Task: estimate the PBEsol+DMFT result for NiCr2S4 (Fd-3m).
Answer: max. long-lived d moment (PM state) 2.714 Bohr magnetons and highest instantaneous on-site magnetic moment of the d electrons 3.062 Bohr magnetons

Task: estimate the PBEsol+DMFT result for Ta(Sc) (15-fold site) in scandium nickel phosphide Sc2Ni12P7 (P-6) (substituted fraction x = 1/4).
Answer: max. long-lived d moment (PM state) 0.058 Bohr magnetons and highest instantaneous on-site magnetic moment of the d electrons 1.004 Bohr magnetons

Q: What does PBEsol+DMFT give for the barium calcium ruthenium oxide BaCaRu3O10 (Cm)?
A: The max. long-lived d moment (PM state) is 0.770 Bohr magnetons, the highest instantaneous on-site magnetic moment of the d electrons is 1.796 Bohr magnetons and the quasiparticle mass enhancement is 1.919.

Q: What does PBEsol+DMFT give for Ta(Zr) in Heusler Zr2TiAl (substituted fraction x = 1/16)?
A: The max. long-lived d moment (PM state) is 1.222 Bohr magnetons and the highest instantaneous on-site magnetic moment of the d electrons is 1.935 Bohr magnetons.

Q: What does PBEsol+DMFT give for MnPd12Sb3 (P4/mmm)?
A: The max. long-lived d moment (PM state) is 4.160 Bohr magnetons and the highest instantaneous on-site magnetic moment of the d electrons is 4.230 Bohr magnetons.

Task: estimate the PBEsol+DMFT result for HgHfTiAg intermetallic (Cmm2).
Answer: max. long-lived d moment (PM state) 0.132 Bohr magnetons, highest instantaneous on-site magnetic moment of the d electrons 1.666 Bohr magnetons and quasiparticle mass enhancement 1.099

Q: What does PBEsol+DMFT give for Ta(Hf) (site 2 of 2) in hafnium zirconium vanadium nitride Hf2ZrVN4 (R3m) (substituted fraction x = 1/8) (remark: doubtful: the cells may differ in a second way, such as a distortion that only some of them made, so their differences needn't come from the stated change)?
A: The max. long-lived d moment (PM state) is 0.664 Bohr magnetons and the highest instantaneous on-site magnetic moment of the d electrons is 1.851 Bohr magnetons.

Task: estimate the PBEsol+DMFT result for the yttrium copper oxide Y2CuO4 (Cmce).
Answer: max. long-lived d moment (PM state) 0.729 Bohr magnetons and highest instantaneous on-site magnetic moment of the d electrons 0.906 Bohr magnetons

Task: estimate the PBEsol+DMFT result for Al(i)^{0} in vanadium aluminum selenide V4AlSe8 (F-43m) (26 atoms per supercell).
Answer: max. long-lived d moment (PM state) 2.575 Bohr magnetons and highest instantaneous on-site magnetic moment of the d electrons 2.849 Bohr magnetons

Q: What does PBEsol+DMFT give for the cobalt aluminum silicide Co6AlSi (P4/mmm)?
A: The max. long-lived d moment (PM state) is 0.795 Bohr magnetons and the highest instantaneous on-site magnetic moment of the d electrons is 1.566 Bohr magnetons.

Q: What does PBEsol+DMFT give for the iron indium selenide FeIn2Se4 (I-42m)?
A: The max. long-lived d moment (PM state) is 3.313 Bohr magnetons and the highest instantaneous on-site magnetic moment of the d electrons is 3.389 Bohr magnetons.

Q: What does PBEsol+DMFT give for the platinum palladium fluoride PtPdF5 (C2/c)?
A: The max. long-lived d moment (PM state) is 1.562 Bohr magnetons and the highest instantaneous on-site magnetic moment of the d electrons is 1.705 Bohr magnetons.

Task: estimate the PBEsol+DMFT result for Ti4C3O (R-3m).
Answer: max. long-lived d moment (PM state) 0.090 Bohr magnetons, highest instantaneous on-site magnetic moment of the d electrons 1.514 Bohr magnetons and quasiparticle mass enhancement 1.138

Task: estimate the PBEsol+DMFT result for Se substituting for S (next to 3 Cr and 1 Ni) in Cr4NiGaS8 (I-4m2) (1 in 16).
Answer: max. long-lived d moment (PM state) 3.007 Bohr magnetons and highest instantaneous on-site magnetic moment of the d electrons 3.253 Bohr magnetons

Q: What does PBEsol+DMFT give for a neutral Te interstitial in V2Pt3Se5Te5 (P1) (30-atom cell)?
A: The max. long-lived d moment (PM state) is 1.281 Bohr magnetons and the highest instantaneous on-site magnetic moment of the d electrons is 2.151 Bohr magnetons.

Q: What does PBEsol+DMFT give for the manganese iron germanide MnFeGe (P31m)?
A: The max. long-lived d moment (PM state) is 3.115 Bohr magnetons and the highest instantaneous on-site magnetic moment of the d electrons is 3.358 Bohr magnetons.

Q: What does PBEsol+DMFT give for paramontroseite VO2?
A: The max. long-lived d moment (PM state) is 0.703 Bohr magnetons and the highest instantaneous on-site magnetic moment of the d electrons is 1.585 Bohr magnetons.

Task: estimate the PBEsol+DMFT result for the molybdenum manganese aluminum carbide Mo3MnAl2C2 (Cm).
Answer: max. long-lived d moment (PM state) 1.758 Bohr magnetons and highest instantaneous on-site magnetic moment of the d electrons 2.498 Bohr magnetons

Q: What does PBEsol+DMFT give for the (100) surface of barium calcium copper oxide BaCaCuO3 (C2/m) (6.2-Å-thick slab)?
A: The max. long-lived d moment (PM state) is 0.086 Bohr magnetons, the highest instantaneous on-site magnetic moment of the d electrons is 0.733 Bohr magnetons and the quasiparticle mass enhancement is 1.364.

Task: estimate the PBEsol+DMFT result for the (001) surface of cobalt germanide Co2Ge (P4/nmm) (5.8-Å-thick slab).
Answer: max. long-lived d moment (PM state) 0.992 Bohr magnetons, highest instantaneous on-site magnetic moment of the d electrons 1.598 Bohr magnetons and quasiparticle mass enhancement 2.500

Task: estimate the PBEsol+DMFT result for rock-salt CrN (remark: not the ground state).
Answer: max. long-lived d moment (PM state) 2.785 Bohr magnetons and highest instantaneous on-site magnetic moment of the d electrons 3.004 Bohr magnetons

Task: estimate the PBEsol+DMFT result for InMnGaF6 (P312).
Answer: max. long-lived d moment (PM state) 4.919 Bohr magnetons and highest instantaneous on-site magnetic moment of the d electrons 4.927 Bohr magnetons

Task: estimate the PBEsol+DMFT result for the vanadium tungsten arsenide VWAs8 (C2).
Answer: max. long-lived d moment (PM state) 0.514 Bohr magnetons, highest instantaneous on-site magnetic moment of the d electrons 1.989 Bohr magnetons and quasiparticle mass enhancement 1.342

Q: What does PBEsol+DMFT give for Cr3Ge (Pm-3n)?
A: The max. long-lived d moment (PM state) is 0.188 Bohr magnetons and the highest instantaneous on-site magnetic moment of the d electrons is 1.960 Bohr magnetons.

Task: estimate the PBEsol+DMFT result for Ta5Mo2 (R-3m).
Answer: max. long-lived d moment (PM state) 0.067 Bohr magnetons, highest instantaneous on-site magnetic moment of the d electrons 1.720 Bohr magnetons and quasiparticle mass enhancement 1.023

Task: estimate the PBEsol+DMFT result for the (110) surface of nickel copper telluride NiCuTe (F-43m) (4.1-Å-thick slab).
Answer: max. long-lived d moment (PM state) 0.283 Bohr magnetons, highest instantaneous on-site magnetic moment of the d electrons 0.955 Bohr magnetons and quasiparticle mass enhancement 1.709

Q: What does PBEsol+DMFT give for Hf2TiNi intermetallic (P4/mmm)?
A: The max. long-lived d moment (PM state) is 0.147 Bohr magnetons and the highest instantaneous on-site magnetic moment of the d electrons is 1.639 Bohr magnetons.

Task: estimate the PBEsol+DMFT result for a sheet of PbMnBr4 (P2/m) (2 layers).
Answer: max. long-lived d moment (PM state) 4.883 Bohr magnetons and highest instantaneous on-site magnetic moment of the d electrons 4.895 Bohr magnetons

Q: What does PBEsol+DMFT give for Co3GaIn3 (R-3m)?
A: The max. long-lived d moment (PM state) is 0.329 Bohr magnetons, the highest instantaneous on-site magnetic moment of the d electrons is 1.395 Bohr magnetons and the quasiparticle mass enhancement is 1.718.

Task: estimate the PBEsol+DMFT result for Ga(Si) in cobalt palladium silicide CoPdSi (P4/nmm) (substituted fraction x = 1/8).
Answer: max. long-lived d moment (PM state) 0.528 Bohr magnetons and highest instantaneous on-site magnetic moment of the d electrons 1.448 Bohr magnetons

Q: What does PBEsol+DMFT give for the (101) surface of CuAu-type NbIr (4.6-Å-thick slab)?
A: The max. long-lived d moment (PM state) is 0.111 Bohr magnetons, the highest instantaneous on-site magnetic moment of the d electrons is 1.742 Bohr magnetons and the quasiparticle mass enhancement is 1.098.

Task: estimate the PBEsol+DMFT result for the (110) surface of MnFe3 (P4/mmm) (5.9 Å film).
Answer: max. long-lived d moment (PM state) 2.898 Bohr magnetons and highest instantaneous on-site magnetic moment of the d electrons 3.261 Bohr magnetons